- Mg2Au2Ga (P4/mbm, No. 127): DFT-r2SCAN ρ 9.188 g/cm3, mean nearest-neighbour distance 2.710 Å, cell parameter a 7.058 Å, cell parameter along the c axis 3.717 Å, d_min(Au–any atom) 2.709 Å